First-principles data

At the DFT (PBEsol) level, the tetragonal PdNb$_{2}$ (101) surface (No. 140) (9.9 Å thick) shows an electronic density of states near the Fermi level (within about 0.2 eV) of 1.184 states/eV per atom.
According to HSE06 hybrid DFT, the (10-10) surface of Mg4Au3In (R-3m) (4.1 Å film) has an electronic density of states near the Fermi level (within about 0.2 eV) of 0.385 states/eV per atom.
At the HSE06 hybrid DFT level, the tetragonal MnPdSrGe$_{2}$ (100) surface (No. 119) (8.5 Å thick) shows an electronic density of states near the Fermi level (within about 0.2 eV) of 0.340 states/eV per atom, a spin polarization near the Fermi level of 30.47 % and a maximum local spin moment of 4.058 μ_B.
At the r2SCAN meta-GGA level, the perovskite IrCaO$_{3}$ (001) surface (5.3 Å thick) shows an electronic density of states near the Fermi level (within about 0.2 eV) of 0.555 states/eV per atom.
According to HSE06 hybrid DFT, monoclinic Sn$_{2}$GaIn$_{6}$ (No. 12) (remark: doubtful) has an electronic density of states near the Fermi level (within about 0.2 eV) of 0.360 states/eV per atom.
At the HSE06 hybrid DFT level, the (100) surface of HfPtPdCu (I-4m2) (7.9 Å film) shows an electronic density of states near the Fermi level (within about 0.2 eV) of 0.649 states/eV per atom.
According to OFR2, the orthorhombic NbW$_{2}$TiO$_{8}$ (010) surface (No. 35) (10.3 Å thick) has an electronic density of states near the Fermi level (within about 0.2 eV) of 0.419 states/eV per atom.
At the DFT-LDA level, a 2D sheet of monoclinic ordered PtS$_{0.5}$Te$_{1.5}$ (No. 12) (layer count 2) shows an electronic density of states near the Fermi level (within about 0.2 eV) of 0.128 states/eV per atom.